Computed values

crystal  symmetry  case  functional  ionization energy [eV]
Rb4CdBr6 (11-20) surface  R-3c  terminated by 2 Rb, with 2 Br beneath, from the bulk band edges  HSE06  6.31